Simulation summary

According to DFT-LDA, a Fe$_{Co}$ center (site 1 of 2) in tetragonal Co$_{3}$NiSi$_{8}$ (P4/mmm) (1/12 substitution) has a density of states within about 0.4 eV of the Fermi energy of 0.317 states/eV per atom.

At the HSE06 hybrid DFT level, a neutral Pd$_{Ag}$ center in tetragonal PtPdAgAl (P4mm) (cell size N$_{atoms}$ = 32) shows a density of states within about 0.4 eV of the Fermi energy of 0.228 states/eV per atom.

According to r2SCAN meta-GGA, trigonal V$_{15}$PbAl$_{8}$C$_{8}$ (P3m1) has a density of states within about 0.4 eV of the Fermi energy of 0.535 states/eV per atom.

At the vdW-DF2 level, trigonal Mg$_{2}$Pd$_{3}$Sb (P$\bar{3}$m1) shows a density of states within about 0.4 eV of the Fermi energy of 0.357 states/eV per atom.

At the HSEsol level, TiTa2Nb3C3 (R3) shows a density of states within about 0.4 eV of the Fermi energy of 0.401 states/eV per atom.

According to optB88-vdW, a Zn$_{Pd}$ center (next to 2 Cu, 3 In and 7 Pd) in monoclinic Pd$_{4}$CuIn (C2/m) (1/24 substitution) has a density of states within about 0.4 eV of the Fermi energy of 0.440 states/eV per atom.

At the r2SCAN+SOC level, a neutral V$_{Bi}$ center in trigonal Y$_{3}$As$_{2}$Bi (P$\bar{3}$m1) (cell size N$_{atoms}$ = 24) shows a density of states within about 0.4 eV of the Fermi energy of 0.299 states/eV per atom.

At the r2SCAN meta-GGA level, orthorhombic Sc$_{8}$C$_{2}$Bi$_{3}$Pb (Amm2) shows a density of states within about 0.4 eV of the Fermi energy of 0.666 states/eV per atom and a Sc$_{4}$CPb$_{2}$–Sc$_{4}$CBi$_{2}$ mixing energy (I4/mmm endmembers as reference) of -3.391 meV/atom.

According to DFT-LDA, a Cd$_{Al}$ center (site 4 of 5) in orthorhombic Ca$_{2}$AgAl$_{7}$ (C222) (1/21 substitution) has a density of states within about 0.4 eV of the Fermi energy of 0.286 states/eV per atom.

At the vdW-DF2 level, a Hf$_{Ti}$ center (site 5 of 5) in orthorhombic Ti$_{7}$VSi$_{8}$ (Pmmm) (x_Hf = 7.14%) shows a density of states within about 0.4 eV of the Fermi energy of 0.648 states/eV per atom.

At the AM05 level, monoclinic FeAgCuO$_{4}$ (C2/c) shows a density of states within about 0.4 eV of the Fermi energy of 0.524 states/eV per atom, a spin polarization near the Fermi level of -35.23 % and a max. atomic spin moment m$_{s}$ of 1.928 μB.

According to HSE03, orthorhombic Ti$_{2}$Sn (Cmcm) has a density of states within about 0.4 eV of the Fermi energy of 0.855 states/eV per atom.